DFT results

Ga₃AlO₆ (gallium aluminum oxide) in Cmc2₁ | hybrid DFT (HSE06) (remark: doubtful: the result may have an error that comes from the set-up or the analysis) | mean distance from the Ga site to its 7 nearest neighbours: 2.243 Å